Simulation summary

According to r²SCAN, SrIn2As2 (space group P63/mmc) has a magnetization M of 0.0 μB per atom.